Within HSE, GaNbO$_{4}$ (C2/m) is found to have an electronic dielectric constant of 3.95, a wavenumber of the lowest optical phonon at the Γ point of 112 cm^-1 and a highest Γ-point phonon frequency including LO–TO splitting of 1043 cm^-1.